DFT results

1. isolated slab with 8 metal-atom layers built from bulk non-polar Pbcn ZrO2 in the (011) orientation, hkl in the 5.0 × 5.6 × 5.2 Å cell setting, 3 H2O/38 Å² adsorbed on each face: r2SCAN on r2SCAN+rVV10 geometries (remark: not checked against measurements; the Pbcn crystal isn't quite a minimum) energy measured from the monoclinic (P21/c) bulk and a reservoir of free H2O at 0 K 72.7 meV per cation